First-principles data

formula & space group & functional & result & lab value \\
\hline
TaMoCo3Si & R3m & r²SCAN & magnetization M 0.3 μB per atom & - \\
barium aluminum tantalate & No. 225 & G₀W₀@r2SCAN & calculated E$_{g}$,dir − E$_{g}$ (G0W0, no excitonic effects) 0.00 eV & - \\
zirconium trichloride & No. 151 & r2SCAN+rVV10 & magnetization M 0.0 μB per atom & - \\
Sr2CaO3 & C2/c & r²SCAN & magnetization M 0.0 μB per atom & - \\
lithium manganese(III) oxide & No. 113 & r2SCAN+U & calculated density 4.18 g/cm^3; decomposition energy (negative if stable) 55 meV/atom & LiMnO2 (orthorhombic, Pmmn): density 4.2 g/cm³ \\
UNi$_{3}$Al$_{2}$ & No. 191 & r²SCAN & calculated density 8.72 g/cm^3; decomposition energy (negative if stable) 114 meV/atom; cohesive energy E$_{c}$ 4.87 eV atom⁻¹; DOS at the Fermi level 0.76 per eV per atom & - \\
CaPdF$_{6}$ & No. 148 & r2SCAN+U & calculated density 3.80 g/cm^3; decomposition energy (negative if stable) -84 meV/atom & density 3.8 g/cm³ (LiSbF6 type, direct density measurement) \\
Sr$_{3}$MoO$_{6}$ & No. 148 & GGA-PBEsol & magnetization M 0.0 μB per atom & - \\